Calculated properties

* Sc2Co3Al in P63/mmc, (10-10) surface, 4.3 Å film: r2SCAN meta-GGA (remark: doubtful: the reference from which the result counts may be unsound) γ$_{surf}$ 1.7 J/m^2
* In3Ga2As2Sb3 in R3m, (11-20) surface, 8.8 Å film: HSE06 hybrid DFT (remark: doubtful: it includes the strain energy of another functional's geometry) γ$_{surf}$ 0.5 J/m^2
* Cd$_{3}$ZnSTe$_{3}$ in R3m, rhombohedral, (11$\bar{2}$0) surface, thickness t = 11.0 Å: optPBE-vdW (remark: doubtful: it includes the strain energy of another functional's geometry) γ$_{surf}$ 0.3 J/m^2
* half-Heusler HfRhAs in F-43m, (110) surface, 8.5 Å film: r2SCAN meta-GGA γ$_{surf}$ 1.8 J/m^2
* V$_{3}$Ru$_{4}$Ni in I4/mmm, tetragonal, (1 0 0) surface, thickness t = 6.3 Å: r²SCAN+rVV10 γ$_{surf}$ 3.1 J/m^2
* Ti2Pt3Cu3 in R32, (10-10) surface, 4.0 Å film: HSE06 hybrid DFT (remark: doubtful: it includes the strain energy of another functional's geometry) γ$_{surf}$ 1.7 J/m^2
* YPt$_{4}$Ge in Pmma, orthorhombic, (0 0 1) surface, thickness t = 13.7 Å: DFT (PBEsol) γ$_{surf}$ 1.0 J/m^2
* lithium aluminum selenide in Pna2$_{1}$, orthorhombic, (0 1 0) surface, thickness t = 4.1 Å: r2SCAN meta-GGA γ$_{surf}$ 0.3 J/m^2
* RuPt5 in P4/mmm, (101) surface, 8.0 Å film: r2SCAN meta-GGA γ$_{surf}$ 2.1 J/m^2
* In$_{5}$PAs$_{4}$ in Imm2, orthorhombic, (1 0 0) surface, thickness t = 8.6 Å: HSE06 hybrid DFT γ$_{surf}$ 0.5 J/m^2
* Ni$_{3}$GeSe$_{4}$ in I$\bar{4}$2m, tetragonal, (1 0 0) surface, thickness t = 13.4 Å: MACE-MPA-0 (machine-learned potential) γ$_{surf}$ 0.6 J/m^2
* Na$_{3}$GaI$_{4}$ in I4/mmm, tetragonal, (1 0 0) surface, thickness t = 16.0 Å: HSE06 hybrid DFT γ$_{surf}$ 0.1 J/m^2